DFT results

1. Cs2Rb3ReO6 (C2/m, monoclinic): r2SCAN shifted to the HSE06 gap threshold energy for direct absorption of 1 per micrometer 3.97 eV, calculated offset of the absorption onset above the band gap 0.42 eV, threshold energy for direct absorption of 10 per micrometer 4.20 eV, α at 589 nm (direct transitions only) 0.00 per μm, ideal solar cell efficiency for a 0.5 μm thick absorber with direct absorption only 0.1 %
2. C4H10N2O (P21/c, monoclinic): r2SCAN+rVV10 shifted to the HSE06 gap threshold energy for direct absorption of 1 per micrometer 7.09 eV, calculated offset of the absorption onset above the band gap 0.03 eV, threshold energy for direct absorption of 10 per micrometer 7.11 eV, α at 589 nm (direct transitions only) 0.00 per μm, ideal solar cell efficiency for a 0.5 μm thick absorber with direct absorption only 0.0 %
3. tetragonal CsPb2Cl5: r2SCAN shifted to the HSE06 gap+SOC threshold energy for direct absorption of 1 per micrometer 4.19 eV, calculated offset of the absorption onset above the band gap 0.16 eV, threshold energy for direct absorption of 10 per micrometer 4.24 eV, α at 589 nm (direct transitions only) 0.00 per μm, ideal solar cell efficiency for a 0.5 μm thick absorber with direct absorption only 0.0 %
4. layered perovskite calcium pyroniobate (P21, monoclinic): r2SCAN shifted to the HSE06 gap threshold energy for direct absorption of 1 per micrometer 4.81 eV, calculated offset of the absorption onset above the band gap 0.20 eV, threshold energy for direct absorption of 10 per micrometer 5.11 eV, α at 589 nm (direct transitions only) 0.00 per μm, ideal solar cell efficiency for a 0.5 μm thick absorber with direct absorption only 0.0 %
5. strontium cobalt tungstate (P-1, triclinic): r2SCAN+U shifted to the HSE06 gap threshold energy for direct absorption of 1 per micrometer 3.56 eV, calculated offset of the absorption onset above the band gap 0.37 eV, threshold energy for direct absorption of 10 per micrometer 4.00 eV, α at 589 nm (direct transitions only) 0.00 per μm, ideal solar cell efficiency for a 0.5 μm thick absorber with direct absorption only 0.9 %
6. iron(II) sulfite (R-3, rhombohedral): r2SCAN+U shifted to the HSE06 gap threshold energy for direct absorption of 1 per micrometer 4.11 eV, calculated offset of the absorption onset above the band gap 0.05 eV, threshold energy for direct absorption of 10 per micrometer 5.62 eV, α at 589 nm (direct transitions only) 0.00 per μm, ideal solar cell efficiency for a 0.5 μm thick absorber with direct absorption only 0.0 %
7. Na2BaMnI6 (R3, rhombohedral): r2SCAN+U+rVV10 shifted to the HSE06 gap threshold energy for direct absorption of 1 per micrometer 4.51 eV, calculated offset of the absorption onset above the band gap 0.13 eV, threshold energy for direct absorption of 10 per micrometer 4.74 eV, α at 589 nm (direct transitions only) 0.00 per μm, ideal solar cell efficiency for a 0.5 μm thick absorber with direct absorption only 0.0 %
8. C12H28N12O2 (P-1): r2SCAN+rVV10 shifted to the HSE06 gap threshold energy for direct absorption of 1 per micrometer 4.01 eV, calculated offset of the absorption onset above the band gap 0.44 eV, threshold energy for direct absorption of 10 per micrometer 4.06 eV, α at 589 nm (direct transitions only) 0.00 per μm, ideal solar cell efficiency for a 0.5 μm thick absorber with direct absorption only 0.0 %
9. BaMgB2O5 (P21/c, monoclinic): r2SCAN shifted to the HSE06 gap threshold energy for direct absorption of 1 per micrometer 6.82 eV, calculated offset of the absorption onset above the band gap 0.36 eV, threshold energy for direct absorption of 10 per micrometer 7.90 eV, α at 589 nm (direct transitions only) 0.00 per μm, ideal solar cell efficiency for a 0.5 μm thick absorber with direct absorption only 0.0 %
10. Ca2MgS3 (Immm, orthorhombic): r2SCAN shifted to the HSE06 gap threshold energy for direct absorption of 1 per micrometer 4.62 eV, calculated offset of the absorption onset above the band gap 0.95 eV, threshold energy for direct absorption of 10 per micrometer 4.77 eV, α at 589 nm (direct transitions only) 0.00 per μm, ideal solar cell efficiency for a 0.5 μm thick absorber with direct absorption only 0.0 %
11. C24H42Br2N2S2Si2 (P-1): r2SCAN+rVV10 shifted to the HSE06 gap threshold energy for direct absorption of 1 per micrometer 3.48 eV, calculated offset of the absorption onset above the band gap 0.07 eV, threshold energy for direct absorption of 10 per micrometer 3.48 eV, α at 589 nm (direct transitions only) 0.00 per μm, ideal solar cell efficiency for a 0.5 μm thick absorber with direct absorption only 0.6 %
12. chlorothiazide (C7H6O4N3S2Cl) (P1, triclinic): r2SCAN+rVV10 shifted to the HSE06 gap threshold energy for direct absorption of 1 per micrometer 4.52 eV, calculated offset of the absorption onset above the band gap 0.06 eV, threshold energy for direct absorption of 10 per micrometer 4.56 eV, α at 589 nm (direct transitions only) 0.00 per μm, ideal solar cell efficiency for a 0.5 μm thick absorber with direct absorption only 0.0 %
13. K3Li2PbF9 (P-3m1, trigonal): r2SCAN shifted to the HSE06 gap threshold energy for direct absorption of 1 per micrometer 4.58 eV, calculated offset of the absorption onset above the band gap 0.69 eV, threshold energy for direct absorption of 10 per micrometer 5.17 eV, α at 589 nm (direct transitions only) 0.00 per μm, ideal solar cell efficiency for a 0.5 μm thick absorber with direct absorption only 0.0 %
14. C3H6N8O (P21/c): r2SCAN+rVV10 shifted to the HSE06 gap threshold energy for direct absorption of 1 per micrometer 4.35 eV, calculated offset of the absorption onset above the band gap 0.00 eV, threshold energy for direct absorption of 10 per micrometer 4.37 eV, α at 589 nm (direct transitions only) 0.00 per μm, ideal solar cell efficiency for a 0.5 μm thick absorber with direct absorption only 0.0 %
15. KCdCl2F (P21/m): r2SCAN+rVV10 shifted to the HSE06 gap threshold energy for direct absorption of 1 per micrometer 5.37 eV, calculated offset of the absorption onset above the band gap 0.25 eV, threshold energy for direct absorption of 10 per micrometer 6.13 eV, α at 589 nm (direct transitions only) 0.00 per μm, ideal solar cell efficiency for a 0.5 μm thick absorber with direct absorption only 0.0 %
16. C4H2N2NiO5S (P21, monoclinic): r2SCAN+rVV10 shifted to the HSE06 gap threshold energy for direct absorption of 1 per micrometer 3.89 eV, calculated offset of the absorption onset above the band gap 0.02 eV, threshold energy for direct absorption of 10 per micrometer 4.18 eV, α at 589 nm (direct transitions only) 0.00 per μm, ideal solar cell efficiency for a 0.5 μm thick absorber with direct absorption only 0.1 %
17. Cu2GaBS4 (I-4): r2SCAN shifted to the HSE06 gap threshold energy for direct absorption of 1 per micrometer 3.20 eV, calculated offset of the absorption onset above the band gap 0.12 eV, threshold energy for direct absorption of 10 per micrometer 3.61 eV, α at 589 nm (direct transitions only) 0.00 per μm, ideal solar cell efficiency for a 0.5 μm thick absorber with direct absorption only 3.0 %
18. Rb3NiH5 (P4/mbm, tetragonal): r2SCAN shifted to the HSE06 gap threshold energy for direct absorption of 1 per micrometer 3.74 eV, calculated offset of the absorption onset above the band gap 0.06 eV, threshold energy for direct absorption of 10 per micrometer 3.80 eV, α at 589 nm (direct transitions only) 0.00 per μm, ideal solar cell efficiency for a 0.5 μm thick absorber with direct absorption only 0.4 %
19. C5H7ClN2NiO4 (Pna21): r2SCAN+rVV10 shifted to the HSE06 gap threshold energy for direct absorption of 1 per micrometer 3.59 eV, calculated offset of the absorption onset above the band gap 0.19 eV, threshold energy for direct absorption of 10 per micrometer 4.19 eV, α at 589 nm (direct transitions only) 0.00 per μm, ideal solar cell efficiency for a 0.5 μm thick absorber with direct absorption only 0.8 %
20. K3Na2NpO6 (C2/m, monoclinic): r2SCAN shifted to the HSE06 gap+SOC threshold energy for direct absorption of 1 per micrometer 3.00 eV, calculated offset of the absorption onset above the band gap 0.04 eV, threshold energy for direct absorption of 10 per micrometer 4.67 eV, α at 589 nm (direct transitions only) 0.00 per μm, ideal solar cell efficiency for a 0.5 μm thick absorber with direct absorption only 3.3 %
21. LaSbO3 (R3m, rhombohedral): r2SCAN shifted to the HSE06 gap threshold energy for direct absorption of 1 per micrometer 4.98 eV, calculated offset of the absorption onset above the band gap 0.21 eV, threshold energy for direct absorption of 10 per micrometer 5.12 eV, α at 589 nm (direct transitions only) 0.00 per μm, ideal solar cell efficiency for a 0.5 μm thick absorber with direct absorption only 0.0 %
22. CmCl5 (P-1, triclinic): r2SCAN+rVV10 shifted to the HSE06 gap threshold energy for direct absorption of 1 per micrometer 4.65 eV, calculated offset of the absorption onset above the band gap 0.24 eV, threshold energy for direct absorption of 10 per micrometer 5.43 eV, α at 589 nm (direct transitions only) 0.00 per μm, ideal solar cell efficiency for a 0.5 μm thick absorber with direct absorption only 0.0 %
23. BaAg2Br4 (I-42d, tetragonal): r2SCAN+rVV10 shifted to the HSE06 gap threshold energy for direct absorption of 1 per micrometer 3.78 eV, calculated offset of the absorption onset above the band gap 0.32 eV, threshold energy for direct absorption of 10 per micrometer 4.98 eV, α at 589 nm (direct transitions only) 0.00 per μm, ideal solar cell efficiency for a 0.5 μm thick absorber with direct absorption only 0.4 %
24. Lu2(SO4)3 (R-3c): r2SCAN shifted to the HSE06 gap threshold energy for direct absorption of 1 per micrometer 8.27 eV, calculated offset of the absorption onset above the band gap 0.47 eV, threshold energy for direct absorption of 10 per micrometer 8.34 eV, α at 589 nm (direct transitions only) 0.00 per μm, ideal solar cell efficiency for a 0.5 μm thick absorber with direct absorption only 0.0 %